First-principles data

compound, space group, case, method, remark, result
bond scission in SiHCl3* giving SiCl3* + H* on Si-terminated tetragonal WSi2(112) after adsorption of an additional 14.5 Si atoms nm⁻², -, slab cell with a surface area of 1.24 nm², optB88-vdW//rev-vdW-DF2, the same calculation in rev-vdW-DF2 missed its lab check on clean surfaces' barriers; an adsorbed state may be short-lived; the search may have missed a lower arrangement of the layer, activation energy from the adsorbed reactant 0.46 eV
the reaction CH3CH2OH* → CH3CHOH* + H* on Ir(111) precovered with 1.9 (MeCp) per nm², -, 1.61 nm² cell, r²SCAN+rVV10//rev-vdW-DF2, the same calculation in rev-vdW-DF2 missed its lab check on clean surfaces' barriers; any barrier to entering the layer is left out, transition-state energy referenced to the vapour-phase reactant -0.15 eV
"GeH4 adsorbed on Si0.5Ge0.5(100), with OH on each dimer's Si and H on its Ge, on alternate sides of the row", -, "coverage 0.82 per nm², intact", rev-vdW-DF2//r²SCAN+rVV10, not checked against measurements; one random arrangement of the alloy, "energy of adsorption, negative when adsorption is favorable -0.24 eV"
silicon cluster Si(SiH3)(OH)2-H: Si-H cleavage by aqueous HF with H3O⁺, -, "1 M pre-complexed etchant, +3 explicit H2O, associative route", ωB97M-V/C-PCM//B3LYP-D4, this method missed its lab check, "ΔG‡(25 °C, largest rise from reactants or any earlier minimum) 74.8 kJ/mol; log10(k_Eyring/s⁻¹) per bond at 25 °C with 1 mol/L pre-associated etchant -0.3"
"solid Co(C7H10N2)2(C8H5F3NO)2 (C7H10N2 has SMILES CN(C)c1ccncc1, C8H5F3NO has SMILES [O-]C(=Cc1ccccn1)C(F)(F)F)", -, "molecular crystal, space group P-1, Z = 1 in the primitive cell", r²SCAN-D4//rev-vdW-DF2, the same calculation in rev-vdW-DF2 missed its lab check on differences between like compounds; a free molecule has an imaginary mode, enthalpy of sublimation at 298 K 213.2 kJ/mol
the product complex of the gas-phase protolysis Cu(iPr-amd) + H2O2 → Cu(OOH) + HiPr-amd, -, "singlet; HiPr-amd: N,N'-diisopropylacetamidine, iPr-amd: N,N'-diisopropylacetamidinate", ωB97X-D3(BJ), -, relative entropy at 298 K and 1 bar (vs. separated reactants) -159.5 J/(mol K); total Hirshfeld charge of the reactant 1 fragment 0.35 e
"amorphous multicomponent oxide with In, Ga and Zn cations in a mole ratio of 3:1:1", -, hydroxyl's H at interstitial H (charge -1; with two electrons trapped on metals), HSE06 on r²SCAN geometries, "such values missed their lab check, which had only other elements; a learned potential made the glass; most sites may ionize in a larger cell; some sites aren't minima in HSE06; most sites include a lasting rearrangement of the glass; most sites are probably less stable than at charge +1", "absolute ²H quadrupole coupling constant C_Q, averaged over the 4 sites where the attached O is coordinated by 1 In and 2 Zn 0.208 MHz"
an extra Ta atom in hydrogenated amorphous silicon nitride (SiN:H) with 20% H, -, mean over cells' lowest sites, r²SCAN+rVV10 on r²SCAN geometries, not checked against measurements; the glass is a bond-switching model; the guest binds to a flaw of the glass in some cells, charge-state transition level (+4/+2) referenced to the VBM 0.53 eV
F-43m AlP with [Cd_Al] = 1.5×10²¹ cm⁻³ (6.25% of Al sites), -, "periodically doped with neutral impurities, r2SCAN cell parameters from before doping, excluding SOC", TASK on r²SCAN geometries, not checked against measurements, cell volume times rms matrix element of the dopant potential between valence states separated by 0.81 Å⁻¹ and lying 0.16 eV from the band edge 120 eV Å³
"hydroxylated wurtzite ZnO(10-10) with 3.0 terminal OH, 3.0 bridging OH and 3.0 H2O per nm²", -, "Cl atom (in AlCl2; bonded to Al; one of 2 alike) of the adsorbed product of the step O-H* + AlCl3 → O-AlCl2* + HCl, surface coverage 0.75 nm⁻²", r²SCAN on r²SCAN+rVV10 geometries, the product may have lower forms, "ground-state Bader charge of Cl -0.80 e; Bader charge on Cl in the core-hole state, including the charge of the hole 0.01 e; change in adsorbate Bader electron population from the ground state to the core-hole state (overestimates electron transfer) 0.16; initial-state Cl 2p3/2 CLS range over like atoms (max − min) 0.22 eV"
Al3Zr, I4/mmm, "interstitial O next to a vacancy of Zr, D023 structure", PBEsol + defect scattering theory, not checked against measurements, direction-averaged residual resistivity per atomic percent in the dilute limit 63.5 μΩ cm per at.%
entrance-channel complex of the gas-phase Ta(CH3O)5 + N2H4 → Ta(NH2NH)(CH3O)4 + CH3OH protolysis, -, singlet state, PW6B95-D3(BJ)//ωB97X-D3(BJ), not checked against measurements, ΔH_298 with respect to the isolated reactants -73.1 kJ/mol
a-GeO2, -, "reaction Ge-O + HCl → Ge-Cl + H-O of one molecule with one Ge-O bond, mean value for 3 representative bonds", rev-vdW-DF2 on r²SCAN+rVV10 geometries, the same calculation in r2SCAN+rVV10 missed its lab check on reaction energies; a learned potential made the glass; at some sites the attacked bond doesn't fully break, "ΔE_rxn (vs. free molecule + empty glass, negative = favourable) 0.45 eV"
α-cristobalite SiO2(101) with 4.9 single silanols per nm², -, "band of the Si-O stretch of OH bonded to Si (mixed with the motion of the slab's own bonds; the lower in wavenumber of 2 such; 2 modes per cell) at the reacting site after the step O-SiMe3* + SiCl4 → O-SiCl3* + SiMe3Cl (earlier: SiMe3(NMe2) binds at O-H and loses NMe2 as HNMe2), 1.6 nm² cell", rev-vdW-DF2, not checked against measurements; the product may have lower forms, "integrated IR absorption intensity per cell, polarised along the surface normal 33 km/mol"
low-density amorphous structure of InGaZnO4 at 4.75 grams per cubic centimetre, -, "Zn atom (neighbours O at 1.86, 1.93, 2.05 and 2.08 Å; nearest metal In at 2.84 Å; 2.71 Å from the defect) at an O vacancy (charge +2; the missing O was bonded to 2 Ga and 2 Zn; nearest metals Ga at 1.7 Å, Zn at 2.1 Å, Ga at 2.5 Å, Zn at 2.7 Å and Ga at 3.1 Å)", HSE06 ΔSCF on r²SCAN geometries, "not checked against measurements; a learned potential made the glass; includes a lasting rearrangement of the glass; without the cell's charged background, about 0.2 eV higher per unit of positive charge", "Zn 2p chemical shift in binding energy, referenced to the average of all Zn sites in the defect-free film 0.27 eV"
post-reactive complex in the gas-phase reaction of HfH2(CH3O)2 with H2 to give HfH3(CH3O) and CH3OH, -, singlet state, r²SCAN-D4//ωB97X-D3(BJ), not checked against measurements, ΔH_298 with respect to the isolated reactants 116.9 kJ/mol